Calculations on CoSi2 [Fm-3m] (fluorite-type structure, in tension along [110], other stresses relaxed) with GGA-PBEsol (remark: not checked against measurements; in r2SCAN an instability sets in before the peak) yield an engineering tensile strain at peak stress of 14.4 %. With RPBE, we obtain for SrTiO₃ [Pm3̄m] (cubic perovskite structure, in tension along [100], other stresses relaxed) (remark: not checked against measurements; in r2SCAN the structure is unstable, or nearly so, even before it's strained; earlier instabilities weren't tested) an engineering tensile strain at peak stress of 22.5 %. Calculations on MgO [Fm3̄m] (under uniaxial tension along [100], all other stress components relaxed) with GGA-PBEsol (remark: not checked against measurements; in r2SCAN an instability sets in before the peak) yield an engineering tensile strain at peak stress of 17.5 %. With RPBE, we obtain for Ru [P6₃/mmc] (under uniaxial tension along [0001], all other stress components relaxed) (remark: not checked against measurements; in r2SCAN an instability sets in before the peak) an engineering tensile strain at peak stress of 17.5 %. Calculations on ZrN [Fm3̄m] (under uniaxial tension along [100], all other stress components relaxed) with GGA-PBEsol (remark: not checked against measurements; in r2SCAN an instability sets in before the peak) yield an engineering tensile strain at peak stress of 12.5 %. Calculations on NbN [Fm3̄m] (under uniaxial tension along [111], all other stress components relaxed) with r²SCAN (remark: not checked against measurements; in r2SCAN the structure is unstable, or nearly so, even before it's strained; another distortion may set in much earlier; earlier instabilities weren't tested) yield an engineering tensile strain at peak stress of 52.5 %. Calculations on Ag [Fm3̄m] (under uniaxial tension along [110], all other stress components relaxed) with GGA-PBEsol (remark: not checked against measurements) yield an engineering tensile strain at peak stress of 7.5 %. With GGA-PBEsol, we obtain for TiSi₂ [Fddd] (C54 cell with b < a < c, [011] tension with full relaxation of lateral and shear stresses) (remark: not checked against measurements; in r2SCAN an instability sets in before the peak) an engineering tensile strain at peak stress of 17.5 %. With RPBE, we obtain for SiO₂ [P3₁21] (α-quartz structure, uniaxial tension along [101̄1̄], all other stress components relaxed) (remark: not checked against measurements; the structure may change to another form before the highest stress; the functionals may not fail in the same way; the indices depend on the axes' setting, which may be turned 180° about c from the usual one) an engineering tensile strain at peak stress of 28.9 %. With RPBE, we obtain for NiSi [Pnma] (structure type MnP, lattice parameters b < a < c, [011] tensile test under uniaxial stress conditions) (remark: not checked against measurements; the functionals may not fail in the same way; not well converged with the k-mesh, so an early peak may not be real) an engineering tensile strain at peak stress of 7.5 %. Calculations on WC [P6̄m2] (WC-type phase, stretched in the [21̄1̄0] direction under uniaxial stress conditions) with RPBE (remark: not checked against measurements) yield an engineering tensile strain at peak stress of 25 %. Calculations on MoSi₂ [I4/mmm] (C11b-type, [001] tensile loading, transverse and shear stresses relaxed) with r²SCAN (remark: not checked against measurements; in r2SCAN an instability sets in before the peak) yield an engineering tensile strain at peak stress of 17.5 %. With r²SCAN, we obtain for TiN [Fm3̄m] (under uniaxial tension along [110], all other stress components relaxed) (remark: not checked against measurements; in r2SCAN an instability sets in before the peak) an engineering tensile strain at peak stress of 35 %. Calculations on TaAl₃ [I4/mmm] (D022 structure, in tension along [110], other stresses relaxed) with r²SCAN (remark: not checked against measurements) yield an engineering tensile strain at peak stress of 17.5 %. With r²SCAN, we obtain for Al₂O₃ [R3̄c] (corundum prototype, [21̄1̄0] tensile test, uniaxial stress state) (remark: not checked against measurements; in r2SCAN an instability sets in before the peak) an engineering tensile strain at peak stress of 17.5 %. With r²SCAN, we obtain for GaP [F4̄3m] (under uniaxial tension along [110], all other stress components relaxed) (remark: not checked against measurements) an engineering tensile strain at peak stress of 25 %.